VPt12Al3 (space group P4/mmm) | r2SCAN meta-GGA | C11 356 GPa | C12 196 GPa | C13 198 GPa | C33 354 GPa | C44 116 GPa | C66 118 GPa